Within HSE06, a neutral H interstitial defect in ZnCdSc4O8 (F-43m) (28-atom host supercell) is found to have a theoretical widest gap near the Fermi level of 4.400 eV and a theoretical gap between filled and empty levels of 0.000 eV.
AlGa4In3P8 (Pm) was studied in HSE06@PBE, where its theoretical widest gap near the Fermi level equals 1.795 eV and its theoretical gap between filled and empty levels equals 1.795 eV.
Zn2Hg3Se5 (Cm) was studied in HSE06, where its theoretical widest gap near the Fermi level equals 0.381 eV and its theoretical gap between filled and empty levels equals 0.381 eV.
A neutral Se-on-Hg antisite (site 1 of 4) in MgHg4SeTe4 (Imm2) (30-atom cell) was studied in M06-SX, where its theoretical widest gap near the Fermi level equals 1.124 eV and its theoretical gap between filled and empty levels equals 1.124 eV.
A neutral Li interstitial defect in ZrSrGeO5 (C2/c) (32-atom host supercell) was studied in HSE06, where its theoretical widest gap near the Fermi level equals 5.285 eV and its theoretical gap between filled and empty levels equals 0.000 eV.
Within revPBE0, Cl replacing Se (site 1 of 4) in YPSe4 (P-1) (1 in every 16 substituted) is found to have a theoretical widest gap near the Fermi level of 1.974 eV, a theoretical gap between filled and empty levels of 1.974 eV, a net spin moment of the cell of 1 μB and a largest spin moment on one atom of 0.238 μB.
chalcopyrite CuBSe2 was studied in TPSS, where its theoretical widest gap near the Fermi level equals 1.497 eV and its theoretical gap between filled and empty levels equals 1.497 eV.
A neutral vacant Zr site in GaPtZrLi (F-43m) (32-atom host supercell) was studied in HSE06, where its theoretical widest gap near the Fermi level equals 1.099 eV and its theoretical gap between filled and empty levels equals 0.000 eV.